Relaxed structures from a DFT study of these cases:
- an O vacancy with added 2 F near the interface of SiO2 on the polar faces of Al0.25Ga0.75N
- an O vacancy near the interface of SiO2 on the polar faces of Al0.25Ga0.75N

They can include metastable forms and reference structures, such as a clean host or a free molecule. Learned potentials proposed many of the starting structures, and made any amorphous part.

A periodic cell (Al20F2Ga59H6N75O72Si33), relaxed in r2SCAN:
267
Lattice="11.4786 0 0 -0.4415 11.4701 0 0.8757 -0.6175 24.9292" pbc="T T T"
N 2.293 8.834 0.446
N 8.491 7.171 0.495
N 4.62 11.057 0.582
N 9.4 4.149 0.682
N 6.238 4.887 0.744
N 3.291 5.71 0.719
N 0.155 6.439 0.705
N 5.418 7.926 0.684
N 1.03 3.386 0.847
N 10.751 9.558 0.846
N 7.782 10.321 0.843
N 1.874 0.408 0.863
N 10.372 1.126 0.929
N 7.222 1.897 0.867
N 4.128 2.69 0.949
Ga 10.29 7.706 1.237
Ga 4.09 9.293 1.213
Ga 3.739 0.841 1.306
Ga 11.151 4.691 1.341
Ga 8.028 5.398 1.254
Ga 1.916 7.025 1.269
Ga 7.215 8.511 1.308
Al 1.048 10.06 1.287
Ga 6.788 0.078 1.351
Ga 9.011 2.385 1.407
Ga 2.781 3.967 1.428
Al 5.016 6.167 1.375
Al 9.483 10.849 1.439
Al 0.591 1.65 1.462
Ga 5.905 3.163 1.498
N 8.034 5.441 3.24
N 10.275 7.717 3.216
N 4.102 9.219 3.215
N 1.099 9.98 3.205
N 6.772 0.08 3.302
N 3.721 0.849 3.28
N 0.625 1.639 3.325
N 11.17 4.682 3.286
N 5.004 6.212 3.275
N 1.971 7.006 3.256
N 7.158 8.478 3.255
N 9.445 10.791 3.311
N 8.974 2.398 3.35
N 5.906 3.2 3.41
N 2.804 3.99 3.36
Ga 1.948 0.326 3.885
Ga 10.324 1.118 3.936
Ga 4.118 2.647 3.945
Ga 9.392 4.204 3.927
Al 6.319 4.97 3.919
Al 3.26 5.74 3.91
Ga 0.162 6.473 3.876
Ga 8.513 7.214 3.89
Al 5.42 7.982 3.861
Al 2.38 8.754 3.882
Ga 10.779 9.498 3.87
Ga 7.663 10.267 3.914
Ga 4.566 11.014 3.911
Ga 7.208 1.868 3.966
Ga 1.03 3.428 3.956
N 1.937 0.34 5.833
N 6.328 4.97 5.813
N 3.23 5.744 5.812
N 8.524 7.234 5.841
N 5.41 8.02 5.772
N 2.402 8.729 5.809
N 10.772 9.511 5.822
N 10.32 1.107 5.871
N 7.191 1.831 5.901
N 4.11 2.641 5.883
N 0.995 3.434 5.89
N 9.445 4.208 5.872
N 0.185 6.44 5.851
N 7.629 10.299 5.872
N 4.588 10.999 5.873
Al 1.926 6.972 6.422
Al 6.756 0.071 6.459
Ga 3.701 0.837 6.49
Ga 0.612 1.615 6.494
Ga 8.983 2.395 6.457
Ga 5.893 3.184 6.482
Ga 2.782 3.947 6.471
Al 11.184 4.686 6.466
Ga 8.083 5.453 6.522
Ga 5.009 6.239 6.5
Ga 10.302 7.732 6.452
Ga 7.174 8.491 6.483
Al 4.139 9.248 6.45
Ga 1.061 10.027 6.453
Ga 9.431 10.783 6.464
N 6.743 0.071 8.341
N 1.927 6.946 8.322
N 0.639 1.568 8.448
N 8.974 2.386 8.374
N 5.865 3.222 8.426
N 2.815 3.903 8.411
N 11.188 4.652 8.353
N 10.278 7.758 8.397
N 7.131 8.458 8.443
N 4.177 9.222 8.367
N 1.077 10.09 8.418
N 9.438 10.78 8.42
N 3.676 0.881 8.451
N 8.046 5.432 8.473
N 5.058 6.236 8.49
Ga 0.116 6.452 8.947
Ga 2.381 8.743 8.913
Ga 10.293 1.138 9.02
Ga 7.192 1.873 8.97
Al 4.135 2.671 8.975
Ga 9.42 4.156 9.05
Ga 3.276 5.675 9.039
Ga 10.795 9.516 9.043
Ga 7.632 10.26 8.964
Ga 4.56 11.03 9.04
Al 1.961 0.363 9.065
Ga 1.039 3.381 9.067
Al 6.324 4.942 9.133
Ga 8.515 7.23 9.107
Al 5.422 7.994 9.145
N 4.133 2.728 10.815
N 2.353 8.669 10.845
N 7.215 1.807 10.86
N 0.147 6.481 10.871
N 7.674 10.249 10.887
N 1.994 0.382 11.014
N 10.246 1.173 10.973
N 1.009 3.285 11.021
N 9.461 4.093 10.968
N 3.204 5.714 11.028
N 8.537 7.244 11.04
N 10.836 9.567 11.043
N 6.324 4.946 11.067
N 5.344 8.071 11.136
N 4.531 10.997 11.054
Al 1.869 6.938 11.199
Ga 9.427 10.814 11.317
Ga 6.799 0.069 11.529
Ga 3.83 1.009 11.536
Ga 11.226 4.67 11.543
Al 0.552 1.517 11.6
Al 8.835 2.431 11.648
Ga 5.929 3.064 11.643
Al 3.933 9.303 11.648
Ga 1.182 10.038 11.578
Ga 2.784 3.876 11.673
Ga 8.162 5.386 11.699
Ga 7.22 8.518 11.693
Ga 4.991 6.202 11.783
Ga 10.314 7.723 11.754
F 7.683 3.281 12.775
O 5.08 1.946 13.079
O 2.622 9.707 13.099
O 11.787 0.824 13.225
H 2.826 3.792 13.193
O 7.227 0.086 13.282
O 11.527 5.156 13.28
O 8.885 5.595 13.347
H 10.606 7.912 13.253
F 9.488 1.897 13.397
O 7.502 8.957 13.453
O 5.045 6.095 13.621
Si 7.547 10.418 14.117
O 9.171 10.93 14.135
Si 10.499 0.819 14.169
Si 10.209 5.299 14.19
Si 5.165 2.286 14.681
O 3.343 7.739 14.665
Si 2.993 9.303 14.675
O 4.335 10.17 14.844
O 6.242 3.501 14.877
O 10.134 3.907 15.043
Si 4.21 6.392 14.965
O 3.665 2.676 15.165
O 3.075 5.254 15.23
O 10.272 6.476 15.326
O 5.636 1.058 15.613
O 10.786 1.456 15.602
O 6.837 10.44 15.581
O 1.149 3.38 15.703
Si 2.711 3.797 15.829
O 1.893 9.56 15.829
O 7.816 5.581 15.898
Si 5.319 10.943 15.867
Si 11.081 3.03 15.999
Si 7.101 4.105 16.11
O 5.102 6.601 16.346
Si 9.016 6.646 16.32
O 8.694 8.252 16.481
O 10.946 9.687 16.645
O 8.125 3.002 16.709
Si 0.984 9.408 17.177
O 5.985 4.322 17.267
Si 9.493 9.396 17.326
O 4.791 10.559 17.339
O 3.015 3.837 17.395
O 10.588 3.2 17.541
O 8.625 10.749 17.576
Si 5.603 5.825 17.715
O 9.473 6.201 17.807
O 1.074 7.947 17.919
Si 9.044 3.003 18.056
O 1.453 10.548 18.253
O 6.923 6.368 18.535
O 8.917 1.599 18.823
Si 3.141 4.649 18.765
O 4.378 5.704 18.754
O 9.876 8.92 18.832
Si 5.354 -0.442 18.887
Si 8.477 0.052 18.9
O 1.822 5.559 18.993
Si 8.411 5.804 18.962
O 6.897 -0.048 19.069
O 4.486 0.915 19.113
O 8.517 4.18 19.055
Si 1.379 7.087 19.289
Si 1.688 -0.354 19.774
O 3.404 3.459 19.815
O 4.459 9.753 19.8
O 2.096 1.202 19.964
O 2.602 7.844 20.023
Si 3.584 1.876 20.08
Si 9.944 9.853 20.169
O 8.646 10.799 20.22
O 11.189 10.874 20.18
O 8.902 6.484 20.337
O 11.572 6.917 20.282
Si 3.276 9.133 20.73
O 2.157 10.299 20.83
Si 10.187 7.141 21.078
O 10.016 8.736 21.316
O 4.338 1.899 21.504
O 5.798 -0.255 22.073
O 3.65 8.675 22.249
Si 5.25 1.156 22.59
O 10.126 6.477 22.587
O 5.351 4.179 23.231
O 1.562 7.306 23.232
O 6.154 8.632 23.152
O 11.482 4.271 23.279
O 2.754 4.698 23.339
O 6.448 1.931 23.368
O 10.201 1.909 23.376
O 8.783 4.098 23.375
O 7.405 6.25 23.396
O 1.551 0.876 23.49
O 4.683 6.603 23.535
Ga 6.02 10.371 23.518
O 8.207 -0.565 23.56
O 8.732 8.327 23.574
Si 2.699 8.379 23.552
O 10.342 10.344 23.615
O 4.133 0.639 23.728
Ga 7.021 3.713 23.726
Ga 1.19 5.569 23.679
Si 8.96 6.742 23.687
O 1.994 9.857 23.671
Si 10.211 3.454 23.793
Si 4.204 5.07 23.846
Si 6.153 7.232 23.835
Ga 11.285 0.587 23.879
Si 2.716 -0.061 24.032
Si 8.868 9.855 23.999
H 8.061 1.251 24.77
H 1.935 2.756 24.751
H 11.573 9.033 24.754
H 5.097 2.117 24.865

A periodic cell (Al20F2Ga59H6N75O72Si33), relaxed in r2SCAN:
267
Lattice="11.4786 0 0 -0.4415 11.4701 0 0.8757 -0.6175 24.9292" pbc="T T T"
N 2.287 8.84 0.449
N 8.484 7.176 0.5
N 4.614 11.059 0.582
N 9.39 4.156 0.684
N 6.229 4.895 0.745
N 3.282 5.718 0.722
N 0.147 6.448 0.703
N 5.413 7.933 0.687
N 1.021 3.396 0.845
N 10.744 9.566 0.843
N 7.777 10.324 0.838
N 1.867 0.415 0.862
N 10.364 1.132 0.926
N 7.213 1.904 0.864
N 4.119 2.699 0.949
Ga 10.282 7.716 1.234
Ga 4.083 9.299 1.216
Ga 6.783 0.084 1.345
Ga 3.733 0.849 1.3
Ga 11.141 4.702 1.337
Ga 8.019 5.406 1.255
Ga 1.907 7.034 1.266
Ga 7.209 8.518 1.309
Al 1.04 10.069 1.284
Ga 9.002 2.391 1.401
Ga 2.772 3.977 1.427
Al 5.008 6.176 1.376
Al 9.475 10.857 1.437
Al 0.583 1.659 1.454
Ga 5.898 3.171 1.496
N 8.022 5.461 3.241
N 10.263 7.735 3.213
N 4.093 9.236 3.219
N 1.089 9.995 3.201
N 6.762 0.097 3.297
N 3.713 0.864 3.277
N 0.615 1.656 3.318
N 8.963 2.415 3.345
N 11.158 4.703 3.283
N 4.994 6.231 3.275
N 1.96 7.027 3.253
N 7.147 8.496 3.257
N 9.433 10.806 3.309
N 5.897 3.217 3.408
N 2.795 4.01 3.359
Ga 1.938 0.34 3.876
Ga 10.313 1.135 3.927
Ga 4.108 2.663 3.937
Ga 1.018 3.448 3.944
Ga 9.379 4.222 3.919
Al 6.306 4.989 3.916
Al 3.25 5.763 3.904
Ga 0.152 6.496 3.871
Ga 8.503 7.235 3.89
Al 5.411 8.001 3.865
Al 2.369 8.774 3.882
Ga 10.77 9.515 3.865
Ga 7.65 10.285 3.915
Ga 4.559 11.032 3.912
Ga 7.197 1.884 3.961
N 1.923 0.359 5.823
N 6.31 4.996 5.81
N 3.219 5.781 5.806
N 0.173 6.476 5.845
N 8.511 7.268 5.843
N 5.4 8.048 5.778
N 2.39 8.761 5.81
N 10.762 9.535 5.814
N 10.306 1.132 5.861
N 7.177 1.857 5.897
N 4.099 2.665 5.876
N 0.98 3.464 5.876
N 9.427 4.235 5.865
N 7.611 10.328 5.872
N 4.581 11.026 5.879
Ga 8.968 2.418 6.447
Ga 2.771 3.982 6.443
Al 11.168 4.724 6.442
Al 1.914 7.007 6.421
Ga 9.418 10.803 6.449
Al 6.747 0.104 6.472
Ga 3.684 0.86 6.477
Ga 0.602 1.641 6.471
Ga 5.88 3.209 6.474
Ga 8.065 5.486 6.508
Ga 4.997 6.269 6.501
Ga 10.29 7.765 6.458
Ga 7.162 8.526 6.495
Al 4.126 9.275 6.453
Ga 1.043 10.052 6.46
N 11.168 4.707 8.323
N 1.916 6.992 8.325
N 6.738 0.124 8.363
N 3.653 0.91 8.435
N 0.631 1.605 8.419
N 8.96 2.412 8.367
N 5.845 3.257 8.425
N 2.805 3.952 8.376
N 10.261 7.801 8.407
N 4.161 9.255 8.371
N 1.05 10.122 8.431
N 9.424 10.801 8.39
N 8.021 5.473 8.459
N 5.048 6.274 8.498
N 7.12 8.505 8.461
Al 4.101 2.703 8.935
Ga 0.105 6.498 8.943
Ga 2.365 8.787 8.93
Ga 10.289 1.137 8.979
Ga 7.178 1.93 8.987
Ga 1.024 3.435 9
Ga 9.403 4.199 9
Ga 3.262 5.715 9.032
Ga 7.639 10.309 8.992
Ga 4.543 11.067 9.032
Al 1.939 0.398 9.055
Al 6.31 4.975 9.125
Ga 8.501 7.266 9.106
Ga 10.757 9.565 9.081
Al 5.41 8.035 9.156
N 4.068 2.756 10.772
N 10.271 1.174 10.9
N 7.212 1.933 10.919
N 0.995 3.376 10.927
N 9.424 4.139 10.908
N 0.139 6.533 10.869
N 2.341 8.724 10.874
N 7.671 10.325 10.907
N 1.956 0.43 11.021
N 3.196 5.759 11.022
N 8.522 7.27 11.049
N 4.512 11.049 11.021
N 6.314 4.951 11.085
N 10.794 9.617 11.086
Al 1.862 6.985 11.205
N 5.337 8.106 11.154
Ga 6.772 0.146 11.514
Ga 3.789 1.034 11.521
Al 0.527 1.648 11.52
Al 8.958 2.413 11.504
Ga 11.191 4.708 11.491
Ga 9.397 10.885 11.527
Ga 5.806 3.103 11.56
Ga 2.737 3.927 11.645
Ga 1.147 10.082 11.566
Ga 8.157 5.431 11.668
Ga 7.213 8.575 11.686
Al 3.935 9.362 11.686
Ga 4.978 6.234 11.795
Ga 10.308 7.769 11.762
O 5.064 1.962 13.011
O 2.764 9.744 13.148
O 11.696 1.388 13.187
F 8.902 2.299 13.164
H 2.778 3.785 13.161
O 11.424 5.101 13.239
O 7.001 -0.012 13.281
H 10.522 7.849 13.278
O 8.73 5.291 13.373
O 7.595 8.978 13.438
O 5.04 5.992 13.614
O 9.162 11.104 13.681
Si 7.565 10.472 14.026
Si 10.985 0.439 14.238
Si 10.118 5.121 14.171
F 11.54 10.662 14.318
Si 5.214 2.233 14.628
O 3.326 7.647 14.594
Si 3.087 9.233 14.704
O 6.391 3.37 14.764
Si 4.194 6.315 14.95
O 4.505 9.949 14.952
O 3.742 2.674 15.136
O 10.15 3.757 15.052
O 3.046 5.196 15.235
O 10.206 6.359 15.246
O 5.604 0.971 15.544
O 10.825 1.242 15.616
O 1.177 3.214 15.646
O 7.014 10.524 15.556
Si 2.709 3.719 15.806
Si 11.107 2.84 15.949
O 7.821 5.493 15.913
O 1.999 9.468 15.881
Si 5.447 10.889 15.868
Si 7.146 3.995 16.066
O 5.11 6.539 16.313
Si 9.027 6.557 16.314
O 8.73 8.165 16.508
O 8.138 2.907 16.734
O 10.985 9.586 16.712
O 5.95 4.215 17.145
Si 1.045 9.332 17.198
O 2.972 3.756 17.38
Si 9.527 9.29 17.381
O 4.987 10.544 17.369
O 10.635 3.042 17.5
Si 5.63 5.72 17.652
O 8.646 10.632 17.651
O 9.52 6.103 17.788
Si 9.102 2.897 18.05
O 1.124 7.879 17.957
O 1.516 10.489 18.253
O 6.959 6.216 18.496
Si 3.163 4.575 18.737
O 4.411 5.614 18.698
O 8.977 1.508 18.846
Si 8.462 5.701 18.947
O 9.902 8.81 18.886
Si 4.992 10.977 18.928
Si 8.531 -0.03 18.97
O 1.864 5.495 19.016
O 4.531 0.846 19.127
O 8.601 4.082 19.057
O 6.957 -0.092 19.21
Si 1.422 7.017 19.323
Si 1.736 -0.408 19.766
O 3.453 3.396 19.787
O 4.5 9.684 19.8
O 2.128 1.151 19.95
Si 3.617 1.819 20.07
O 2.637 7.781 20.066
Si 10.002 9.771 20.202
O 11.242 10.796 20.171
O 8.937 6.41 20.317
O 11.612 6.825 20.31
O 8.713 10.724 20.286
Si 3.315 9.086 20.741
O 2.207 10.261 20.83
Si 10.214 7.064 21.08
O 10.086 8.659 21.35
O 4.346 1.874 21.505
O 5.79 -0.272 22.082
O 3.67 8.661 22.275
Si 5.254 1.143 22.597
O 10.119 6.426 22.599
O 5.338 4.162 23.242
O 1.555 7.311 23.238
O 6.171 8.626 23.15
O 11.489 4.254 23.288
O 2.748 4.704 23.341
O 6.453 1.922 23.371
O 10.191 1.906 23.382
O 8.775 4.09 23.377
O 7.404 6.245 23.404
O 1.548 0.88 23.488
O 4.69 6.596 23.537
Ga 6.019 10.36 23.524
O 8.204 -0.568 23.562
O 8.747 8.322 23.567
Si 2.694 8.381 23.559
O 10.339 10.346 23.607
O 4.133 0.64 23.738
Ga 7.015 3.708 23.727
Ga 1.181 5.571 23.677
Si 8.959 6.737 23.691
O 1.991 9.862 23.668
Si 10.205 3.452 23.795
Si 4.199 5.069 23.849
Si 6.154 7.229 23.838
Ga 11.282 0.589 23.874
Si 2.712 -0.058 24.03
Si 8.867 9.853 23.993
H 1.925 2.771 24.749
H 8.051 1.258 24.767
H 11.565 9.043 24.751
H 5.084 2.131 24.865

A periodic cell (Al20F2Ga59H6N75O72Si33), relaxed in r2SCAN:
267
Lattice="11.4786 0 0 -0.4415 11.4701 0 0.8757 -0.6175 24.9292" pbc="T T T"
N 2.292 8.834 0.447
N 8.49 7.171 0.495
N 4.62 11.057 0.582
N 9.4 4.149 0.682
N 6.237 4.887 0.744
N 3.29 5.71 0.719
N 0.155 6.439 0.705
N 5.418 7.927 0.684
N 1.03 3.387 0.848
N 10.751 9.558 0.847
N 7.782 10.322 0.843
N 1.874 0.409 0.864
N 10.371 1.127 0.929
N 7.222 1.897 0.867
N 4.128 2.69 0.949
Ga 10.29 7.707 1.237
Ga 4.089 9.294 1.213
Ga 3.739 0.842 1.307
Ga 11.151 4.691 1.341
Ga 8.027 5.398 1.254
Ga 1.916 7.025 1.269
Ga 7.215 8.511 1.308
Al 1.047 10.061 1.287
Ga 6.787 0.078 1.351
Ga 9.01 2.385 1.408
Ga 2.781 3.968 1.428
Al 5.015 6.167 1.375
Al 9.483 10.85 1.439
Al 0.59 1.65 1.462
Ga 5.905 3.163 1.499
N 8.034 5.441 3.24
N 10.274 7.717 3.216
N 4.102 9.22 3.215
N 1.098 9.98 3.205
N 6.771 0.081 3.302
N 3.721 0.85 3.28
N 0.624 1.64 3.325
N 11.169 4.682 3.286
N 5.004 6.212 3.275
N 1.97 7.007 3.256
N 7.157 8.479 3.255
N 9.444 10.791 3.311
N 8.974 2.399 3.351
N 5.906 3.2 3.41
N 2.803 3.991 3.361
Ga 1.947 0.326 3.885
Ga 10.324 1.118 3.936
Ga 4.117 2.647 3.945
Ga 9.392 4.204 3.927
Al 6.318 4.971 3.92
Al 3.26 5.74 3.91
Ga 0.162 6.473 3.877
Ga 8.513 7.214 3.89
Al 5.42 7.982 3.861
Al 2.379 8.754 3.882
Ga 10.779 9.498 3.87
Ga 7.663 10.267 3.915
Ga 4.565 11.014 3.911
Ga 7.208 1.868 3.966
Ga 1.029 3.429 3.957
N 1.936 0.34 5.833
N 6.327 4.97 5.813
N 3.23 5.745 5.812
N 8.524 7.234 5.841
N 5.409 8.021 5.772
N 2.402 8.729 5.809
N 10.772 9.511 5.822
N 10.32 1.107 5.871
N 7.191 1.831 5.901
N 4.11 2.641 5.883
N 0.994 3.434 5.89
N 9.445 4.208 5.872
N 0.185 6.44 5.851
N 7.629 10.299 5.872
N 4.587 11 5.874
Al 1.925 6.972 6.422
Al 6.756 0.072 6.459
Ga 3.7 0.837 6.49
Ga 0.612 1.616 6.494
Ga 8.982 2.395 6.457
Ga 5.892 3.184 6.483
Ga 2.782 3.948 6.471
Al 11.183 4.687 6.466
Ga 8.083 5.453 6.522
Ga 5.008 6.239 6.501
Ga 10.302 7.732 6.452
Ga 7.174 8.491 6.483
Al 4.139 9.248 6.45
Ga 1.061 10.027 6.454
Ga 9.431 10.784 6.465
N 6.742 0.071 8.341
N 1.926 6.947 8.323
N 0.639 1.568 8.448
N 8.974 2.387 8.375
N 5.865 3.223 8.426
N 2.815 3.903 8.411
N 11.188 4.652 8.354
N 10.277 7.758 8.397
N 7.131 8.459 8.444
N 4.176 9.222 8.367
N 1.077 10.091 8.418
N 9.438 10.781 8.42
N 3.676 0.881 8.452
N 8.046 5.433 8.474
N 5.057 6.237 8.49
Ga 0.116 6.452 8.947
Ga 2.38 8.743 8.914
Ga 10.292 1.138 9.02
Ga 7.191 1.874 8.97
Al 4.135 2.672 8.975
Ga 3.276 5.675 9.04
Ga 10.794 9.517 9.044
Ga 7.632 10.26 8.965
Ga 4.559 11.03 9.04
Al 1.961 0.364 9.066
Ga 1.039 3.381 9.067
Ga 9.42 4.156 9.05
Al 6.324 4.943 9.134
Ga 8.514 7.231 9.108
Al 5.422 7.994 9.145
N 4.133 2.729 10.815
N 2.353 8.669 10.845
N 7.214 1.807 10.86
N 0.146 6.481 10.871
N 7.674 10.25 10.887
N 1.994 0.383 11.015
N 10.246 1.174 10.974
N 1.008 3.285 11.022
N 9.461 4.094 10.968
N 3.203 5.714 11.028
N 8.537 7.244 11.04
N 10.836 9.567 11.044
N 6.323 4.946 11.067
N 5.343 8.071 11.136
N 4.531 10.997 11.054
Al 1.869 6.938 11.199
Ga 9.427 10.815 11.317
Ga 6.799 0.069 11.53
Ga 3.83 1.009 11.537
Ga 11.225 4.67 11.543
Al 0.551 1.518 11.6
Al 8.835 2.431 11.648
Ga 5.928 3.065 11.643
Al 3.933 9.303 11.649
Ga 1.182 10.039 11.577
Ga 2.783 3.877 11.673
Ga 8.162 5.386 11.699
Ga 7.22 8.519 11.694
Ga 4.991 6.203 11.783
Ga 10.314 7.723 11.755
F 7.682 3.282 12.775
O 5.079 1.946 13.079
O 2.622 9.707 13.099
O 11.787 0.825 13.225
H 2.825 3.791 13.194
O 7.226 0.085 13.283
O 11.527 5.156 13.281
O 8.885 5.596 13.347
H 10.607 7.913 13.253
F 9.487 1.897 13.398
O 7.502 8.957 13.454
O 5.045 6.096 13.621
Si 7.547 10.417 14.117
O 9.17 10.93 14.136
Si 10.499 0.819 14.17
Si 10.209 5.299 14.191
Si 5.164 2.285 14.682
O 3.341 7.737 14.665
Si 2.992 9.302 14.675
O 4.334 10.168 14.845
O 6.241 3.5 14.878
O 10.133 3.907 15.044
Si 4.209 6.391 14.965
O 3.664 2.674 15.165
O 3.075 5.253 15.229
O 10.271 6.476 15.327
O 5.635 1.056 15.613
O 10.785 1.456 15.602
O 6.837 10.439 15.582
O 1.149 3.379 15.704
Si 2.711 3.797 15.829
O 1.892 9.56 15.829
O 7.815 5.581 15.898
Si 5.319 10.942 15.868
Si 11.08 3.03 16
Si 7.1 4.105 16.11
O 5.101 6.601 16.346
Si 9.015 6.646 16.32
O 8.693 8.252 16.481
O 10.945 9.688 16.646
O 8.124 3.002 16.709
Si 0.983 9.408 17.177
O 5.984 4.322 17.267
Si 9.492 9.396 17.326
O 4.791 10.559 17.34
O 3.015 3.838 17.395
O 10.587 3.2 17.541
O 8.623 10.749 17.577
Si 5.601 5.826 17.715
O 9.472 6.201 17.808
O 1.073 7.947 17.92
Si 9.043 3.003 18.056
O 1.453 10.548 18.253
O 6.922 6.369 18.535
O 8.916 1.599 18.824
Si 3.14 4.649 18.765
O 4.377 5.705 18.755
O 9.875 8.92 18.833
Si 5.354 -0.442 18.887
Si 8.476 0.052 18.901
O 1.821 5.559 18.992
Si 8.41 5.805 18.963
O 6.896 -0.048 19.071
O 4.486 0.915 19.113
O 8.516 4.18 19.055
Si 1.378 7.087 19.289
Si 1.688 -0.353 19.774
O 3.403 3.459 19.815
O 4.458 9.753 19.801
O 2.096 1.202 19.965
O 2.6 7.844 20.023
Si 3.583 1.876 20.08
Si 9.943 9.853 20.169
O 8.645 10.799 20.22
O 11.188 10.875 20.18
O 8.9 6.484 20.337
O 11.571 6.917 20.282
Si 3.275 9.133 20.73
O 2.155 10.299 20.83
Si 10.186 7.141 21.078
O 10.016 8.737 21.317
O 4.338 1.899 21.504
O 5.798 -0.254 22.073
O 3.65 8.675 22.249
Si 5.249 1.156 22.59
O 10.126 6.477 22.587
O 5.351 4.18 23.231
O 1.562 7.306 23.233
O 6.153 8.633 23.153
O 11.482 4.271 23.279
O 2.753 4.698 23.34
O 6.447 1.932 23.369
O 10.201 1.909 23.377
O 8.783 4.099 23.375
O 7.404 6.25 23.396
O 1.551 0.876 23.49
O 4.682 6.604 23.535
Ga 6.02 10.372 23.519
O 8.207 -0.565 23.561
O 8.731 8.327 23.574
Si 2.698 8.379 23.552
O 10.341 10.344 23.615
O 4.133 0.639 23.728
Ga 7.021 3.713 23.727
Ga 1.189 5.569 23.679
Si 8.96 6.742 23.687
O 1.993 9.858 23.672
Si 10.21 3.454 23.794
Si 4.204 5.07 23.846
Si 6.152 7.233 23.835
Ga 11.285 0.588 23.879
Si 2.715 -0.061 24.032
Si 8.867 9.856 24
H 8.061 1.251 24.77
H 1.934 2.757 24.751
H 11.573 9.033 24.754
H 5.097 2.118 24.865
